compound & case & theory & Hirshfeld charge on the Mo atom [e] & least positive Hirshfeld charge on one carbonyl ligand [e] & most positive Hirshfeld charge on one carbonyl ligand [e] & Hirshfeld charge on the trimethylamine ligand [e] & Hirshfeld spin population on the Mo atom & lowest Hirshfeld spin population on one carbonyl ligand \\
\hline
gaseous Mo(CO)5(NMe3)⁺ & doublet, cation of: pentacarbonyl(trimethylamine)molybdenum & ωB97X-D3(BJ) & 0.33 & 0.06 & 0.07 & 0.33 & 0.69 & 0.05 \\